DFT results

am-InGaZnO4, O atom (bonded to 2 In, 1 Ga and 1 Zn at 1.84 to 2.35 Å), pristine, quenched model 7 | HSE06 on r2SCAN geometries (remark: such values missed their lab check; a learned potential made the glass) | quadrupole coupling C_Q of ¹⁷O -2.74 MHz